- gaseous BH2(PH3), name: dihydrido(phosphine)boron: binary-encounter-Bethe (BEB) theory on G0W0 levels//ωB97X-D3(BJ) (remark: this method missed its lab check) maximum total EI cross section 8.35 Å²
- O diffusion along the Σ5 (001) twist grain boundary in fcc Cu: RPBE (remark: the same calculation in r2SCAN missed its lab check) interstitial O migration energy along [310] 0.22 eV, interstitial O migration energy along [-130] 0.21 eV
- short-circuited TiN(111)/Pca2_1-HfO2(001)/TiN(111) heterostructure with each electrode terminated by its Ti plane, 8 cation planes thick, rock-salt TiN strained to fit the film, abrupt single-domain model, polarization counted from cubic fluorite, with 1/2 O added for each outermost cation at its top interface, polarized away from the top interface: RPBE on r2SCAN+rVV10 geometries (remark: not checked against measurements) shift in the top-electrode electron injection barrier, referenced to the stoichiometric interface -0.14 eV
- wurtzite GaN (P63mc), In on Ga's site next to interstitial F, charge 0, spin 1/2, about C1 symmetry, nucleus: Ga with 4 N at 1.90 to 1.93 Å, 1.9 Å from the atom with the most spin: PBEsol on HSE06 geometries (remark: this charge is never the stable one; the isotropic part lacks core polarization) A_iso(⁶⁹Ga) -93.8 MHz, dipolar hyperfine coupling T(⁶⁹Ga) (A∥ = A_iso + 2T) 1.62 MHz
- baddeleyite (zirconia), Si–H complex (Si(Zr)–H(i)), charge 0, spin 1/2, about C1 symmetry, nucleus: O with 1 Si at 1.63 Å and 2 Zr at 2.13 to 2.24 Å, 1.63 Å from the atom with the most spin: r2SCAN on HSE06 geometries (remark: this charge is never the stable one) e²qQ/h for ¹⁷O -2.95 MHz, net spin within the atom's Voronoi cell 0.049 electrons
- hexagonal zirconium diboride (P6/mmm), Na impurity, Δμi ≤ 0 and vacancy E_f ≥ 0 as the only bounds on the rich limits, no limits from other compounds: DFT-r2SCAN (remark: not checked against measurements; may not be converged with the cell's size; this route is in doubt) activation energy for interstitial diffusion at equilibrium under Zr-rich conditions, referenced to the most stable site 8.16 eV, activation energy for interstitial diffusion at equilibrium under B-rich conditions, referenced to the most stable site 11.36 eV
- gaseous MoCl5(NHtBu), name: (tert-butylamido)pentachloromolybdenum: G0W0@ωB97X-D3(BJ)//ωB97X-D3(BJ) (remark: not checked against measurements) binding energy of the occupied level numbered 25 from the HOMO, degenerate sets counted once 24.5 eV, binding energy of the occupied level numbered 26 from the HOMO, degenerate sets counted once 24.9 eV, binding energy of the occupied level numbered 27 from the HOMO, degenerate sets counted once 25.2 eV, binding energy of the occupied level numbered 28 from the HOMO, degenerate sets counted once 28.5 eV
- one He atom on free-standing graphene with a trivacancy: transition-state theory on RPBE-D3(0) on r2SCAN+rVV10 geometries (remark: not checked against measurements; assumes that the spin changes freely; rough, by a factor of ten or more; no tunnelling) common logarithm of the passage rate in s⁻¹ through one opening from gas at 1 bar and 25 °C -21.9, common logarithm of the passage rate in s⁻¹ through one opening from gas at 1 bar and 400 °C -5.9
- clean (111) facet of bixbyite-structured In2O3, Cl atom (bonded to Mo, and to In of the surface) of intact adsorbed MoO2Cl2, adsorbed at an areal density of 0.56/nm²: PBEsol ΔSCF on r2SCAN+rVV10 geometries (remark: not checked against measurements; at best metastable, as a reacted form is lower) Cl 2p3/2 core-level shift (CLS) from the line of Cl bound to Mo in gas-phase MoO2Cl2 -2.07 eV
- zinc-blende SiGe (F-43m), P on Ge's site next to a vacancy of Si, an ordered alloy, net spin 2 μB at charge -1 and 1 μB at charge -2: DD-r2SCAN + one-dimensional multiphonon theory with HSE06 coupling (remark: the spin is unsure; from an extrapolated curve; such values missed their lab check badly, and real capture can be far faster) direct MPE electron capture cross section at 300 K (initial charge -1) 1.3e-16 cm²
- the gas-phase dissociation Hf(NiPr2)(OMe)3⁻ → Hf(OMe)3 + NiPr2⁻: ωB97M-V//ωB97X-D3(BJ) (remark: not checked against measurements; the ion is at best metastable) reaction energy for dissociation at 0 K 2.55 eV
- unsupported (001) nanosheet comprising 6 cationic layers of orthorhombic Pca21-ZrO2, P ∥ c, 1×2 supercell of area 53 Å², 2 OH⁻/H⁺ adsorbate pairs on the +/− polar faces, 2 Y on Zr sites plus 1 V_O, dopants in the first cation layer at the + face: r2SCAN on r2SCAN+rVV10 geometries (remark: not checked against measurements; includes a lasting rearrangement of the host) dopant solution energy (bixbyite Y2O3 consumed, monoclinic ZrO2 formed) -0.218 eV per Y